Calculated properties

Sr2SnGeP4 (space group I-4) by HSE06 → volume 26.0 Å³ per atom
Pr2CrGa2 (space group C2/m) by PBE (remark: 4f levels left out) → calculated lowest unoccupied minus highest occupied band energy on the Brillouin-zone sampling grid (can exceed the band gap, 0 if smaller than 0.1 eV) 0.00 eV
MoP2 (space group Cmc21) by r2SCAN → volume 14.8 Å³ per atom
Ti2NbAl9 (space group C2/m), +1% isotropic strain within the (001) plane by PBEsol → volume 15.8 Å³ per atom